First-principles data

Q: What does r²SCAN + T-matrix and Boltzmann transport give for the phosphorus interstitial in 4H-SiC (4H host, 1×10²⁰ defects per cm³ in charge state +1, scattering by free electrons and holes omitted) (remark: this method missed its lab check on dopants that give free carriers; the defect's scattering is probably a little low)?
A: The average phonon-defect scattering rate at 2 THz due to force-constant changes only is 0.86 ns⁻¹, the average phonon-defect scattering rate at 3 THz due to force-constant changes only is 5.7 ns⁻¹, the average phonon-defect scattering rate at 4 THz due to force-constant changes only is 26 ns⁻¹, the average phonon-defect scattering rate at 6 THz due to force-constant changes only is 190 ns⁻¹, the average phonon-defect scattering rate at 8 THz due to force-constant changes only is 180 ns⁻¹ and the average phonon-defect scattering rate at 12 THz due to force-constant changes only is 150 ns⁻¹.

Task: estimate the DFT-HSE06 result for a threefold-coordinated Ge atom with one dangling bond and three O neighbours, near the interface between GeO2 and Ge(001) (3.6 Å into the a-GeO2 from interface 2) (remark: one site in one model; not converged with the cell's size; this method missed its lab check).
Answer: Hubbard U of the defect level, U_eff, with q = 0 as the middle charge state 0.57 eV

Q: What does HSE06 + Boltzmann transport with a constant mean free path give for Ca5Pd2 [C2/c, No. 15] (r2SCAN-optimized geometry with lattice parameters b < c < a) (remark: the same calculation in r2SCAN missed its lab check)?
A: The orientationally averaged weak-field ordinary Hall coefficient at 295 K is -3.86 ×10⁻¹⁰ m³/C.

Q: What does scalar-relativistic ωB97M-V give for a pair of neutral Cl and Zr atoms in vacuum (lowest-energy state found, with respect to the isolated atoms) (remark: not checked against measurements)?
A: The pair interaction energy at an interatomic distance of 0.6 Å is 728.8 eV, the pair interaction energy at an interatomic distance of 0.7 Å is 454.9 eV, the pair interaction energy at an interatomic distance of 0.8 Å is 293.8 eV, the pair interaction energy at an interatomic distance of 0.9 Å is 190.2 eV, the pair interaction energy at an interatomic distance of 1 Å is 123.2 eV and the pair interaction energy at an interatomic distance of 1.1 Å is 80.03 eV.

Task: estimate the r²SCAN+rVV10 result for O3 adsorbed at the bare (0001) face of β-Si3N4 (0.67 intact molecules per nm²) (remark: the surface is metastable, as it has a lower form; at best metastable, as a reacted form is lower in r2SCAN+rVV10).
Answer: shortest adsorbate–surface O–Si distance 1.69 angstrom and largest Δd(O-O) on adsorption 0.296 angstrom

Q: What does B3LYP-D4/C-PCM give for the second transition state in the aqueous cleavage of the Si-H bond of Si-H at a corner of a ten-atom cage cut from silicon and capped with H, as on a (111) face (a cluster model of silicon) by water (3 further explicit waters, in pure water, associative path; at this point: Si-H breaks and 2 H transfers)?
A: The Si(central)–H(leaving) bond length is 1.734 angstrom and the modulus of the imaginary frequency ωi is 689 cm⁻¹.

Task: estimate the DD-PBE0 on HSE06 geometries result for the nitrogen interstitial in monoclinic HfO2 (charge 0, spin 1/2, about C1 symmetry, nucleus: Hf with 7 O at 2.07 to 2.30 Å and 1 N at 2.21 Å, 2.21 Å from the atom with the most spin) (remark: the isotropic part lacks core polarization).
Answer: ¹⁷⁷Hf Fermi contact hyperfine interaction -11.7 MHz and ¹⁷⁷Hf anisotropic hyperfine parameter b (A∥ = a + 2b) 0.25 MHz

Q: What does r²SCAN+rVV10//rev-vdW-DF2 give for the decomposition of chemisorbed or physisorbed CH3CCHCCH2 to surface-bound CH2CCHCCH2 and H on Ni/Si-terminated NiSi(111) (remark: not checked against measurements)?
A: The reaction energy with each species adsorbed separately is -0.21 eV.